1. Ga1 Si2 Y2 (100) [Immm], film thickness 8.0 Å: HISS calculated energy band gap 0.00 eV
2. Ba1 Mo2 O8 Tl2 [R-3m]: DD-RSH-CAM calculated energy band gap 5.87 eV
3. La3Ga2Ge4 [C2/m], (010) surface, 8.5 Å film: HSE06 hybrid DFT calculated energy band gap 0.00 eV
4. Al2 Cu1 Ni3 (100) [Cmmm], film thickness 3.5 Å: r2SCAN meta-GGA calculated energy band gap 0.00 eV
5. CaRuGa2 [Pnma]: HISS calculated energy band gap 0.00 eV
6. Ir5 V1 (100) [Cmmm], film thickness 7.6 Å: vdW-DF2 calculated energy band gap 0.00 eV
7. Nb4 Sb1 Se8 (001) [F-43m], film thickness 15.8 Å: vdW-DF2 calculated energy band gap 0.00 eV
8. Ag1 Ba2 Si1 (11-20) [R3m], film thickness 4.6 Å: HSE06 hybrid DFT calculated energy band gap 0.00 eV
9. Mo2 Se4 Te2 Zr1 [Cm], 2D form, layer number N = 1: HSEsol calculated energy band gap 0.37 eV
10. K1 Te2 Zr1 [R3m]: r2SCAN+SOC calculated energy band gap 0.00 eV
11. FePtCu2 [I-4m2], (100) surface, 5.5 Å film: PBEsol+DMFT calculated energy band gap 0.00 eV
12. Ag3 Pt1, (11-20)-oriented film, ~8 Å slab cut parallel to {110} of the cubic parent structure, with Au occupying the outermost Ag sites: HSEsol calculated energy band gap 0.00 eV